First-principles data

| crystal | symmetry | method | result |
|---|---|---|---|
| ZnCdPbO₄ | Imma, #74 | r²SCAN | mean Bader basin volume (Pb) 13.8 Å³; mean Bader basin volume (Cd) 13.6 Å³; mean Bader basin volume (Zn) 11.9 Å³; mean Bader basin volume (O) 13.8 Å³ |
| Ga7Al | Fm-3m | r²SCAN | colour CIELAB (L*) 98; colour CIELAB (a*) 0.00; colour CIELAB (b*) 0.00; colour CIELAB (C*) 0.00 |